methyl-functionalized amorphous SiO₂ (model of SiOCH) with 2.8 Si-CH₃/nm² and 1.4 OH/nm², reaction O-H* + Ru(dmbd)(CO)3 → O-Ru(CO)3(dmbd·H)* (Ru(dmbd)(CO)3 = tricarbonyl(2,3-dimethylbutadiene)ruthenium) at a full inhibitor layer of (dimethylamino)trimethylsilane (bound by SiMe3(NMe2) + H* → SiC3H9* + C2H7N; 0.7 per nm²), in-plane cell area 1.45 nm² by r2SCAN+rVV10 (remark: an unconfirmed saddle; one patch of a glass that a learned potential made; the slab may have a lower form) -> partial charge of the reacting O atom at the transition state from Bader analysis -1.49 e, partial charge of the reacting H atom at the transition state from Bader analysis 0.33 e, partial charge of the reacting Ru atom at the transition state from Bader analysis 0.97 e, partial charge of the reacting C atom at the transition state from Bader analysis -0.25 e
amorphous HfO₂ surface with an OH density of 6.7 nm⁻², reaction [C2H3O2]* + Hf(NEtMe)4 → NEtMe* + [C2H3O2]Hf(NEtMe)3* (Hf(NEtMe)4 = tetrakis(ethylmethylamido)hafnium) at a full inhibitor layer of acetic acid (bound by AcOH + OH* → C2H3O2* + H2O; 6.7 per nm²), less one molecule per cell,, in-plane cell area 1.19 nm² by r2SCAN+rVV10 (remark: an unconfirmed saddle; one patch of a glass that a learned potential made) -> partial charge of the reacting O atom at the transition state from Bader analysis -1.33 e, partial charge of the reacting N atom at the transition state from Bader analysis -1.19 e